Simulation summary

compound  space group  method  remark  lowest optical phonon at the zone centre (negative if imaginary) [cm⁻¹]
HfTi3C2As2  P3m1  DFT (PBEsol)  -  101.8
hexagonal MgAl2B6  P6/mmm  DFT (PBEsol)  -  249.4
Sc6C2Bi3  I4/mmm  DFT (PBEsol)  -  45.45
tetragonal Cr4Al  I4/m  PET-OMat-S (machine-learned potential)  -  209.9
orthorhombic ScZr4In  Cmmm  PET-OMat-S (machine-learned potential)  -  101.4
tetragonal Ta5Mo4  I4/mmm  DFT (PBEsol)  -  107.6
SnGe4SSe4  R3m  PET-OMAD-S (machine-learned potential)  -  43.83
monoclinic K2HgSeTe  P21/m  MACE-MPA-0 (machine-learned potential)  -  21.82
tetragonal TaMo2  P4/mmm  DFT (PBEsol)  -  81.73
orthorhombic Ni5Al  Pmmn  DFT (PBEsol)  -  95.95
tetragonal Fe2CoPtNi2  P4mm  MACE-MPA-0 (machine-learned potential)  -  76.01
orthorhombic Fe3Al2B2  Cmmm  DFT (PBEsol)  -  145.6
tetragonal IrAuSn4  P4/mmm  PET-OMat-S (machine-learned potential)  -  58.57
Fe4GaAl5  P4/mmm  SevenNet-0 (machine-learned potential)  doubtful: it relaxed to a cell whose proportions differ from the given one's by over 8%  32.87
Sc2PdAg  Fm-3m  DFT (PBEsol)  -  65.52
tetragonal La4YGa5  P4/mmm  DFT (PBEsol)  -  42.99